Computed values

[HSE06] zinc-blende GaAs [F-43m], Mg on Ga's site next to a vacancy of As, charge +1, spin 1/2, about C3v symmetry, nucleus: As with 4 Ga at 2.43 to 2.49 Å, 2.43 Å from the atom with the most spin, mean of 3 alike (remark: this charge is never the stable one; not fully relaxed; the isotropic part lacks core polarization; in a test radical the isotropic part was over 25% off the all-electron value): isotropic ⁷⁵As hyperfine coupling a = -0.29 MHz, axial ⁷⁵As hyperfine coupling b (A∥ = a + 2b) = 5.49 MHz